Simulation summary

Task: estimate the r2SCAN result for a single interstitial Ir atom in a-SiO<sub>2</sub> (charge +3, Fermi level at mid-gap, mean over cells' lowest sites) (remark: not checked against measurements; a learned potential made the glass).
Answer: heat of solution relative to bulk Ir 11.41 eV and insertion energy relative to an isolated Ir atom 4.30 eV